DFT results

orthorhombic GeSi₂O₆ [C222, #21] by DFT-PBE (remark: doubtful) -> direction-averaged hole mass m_h (harmonic mean) 2.844 m₀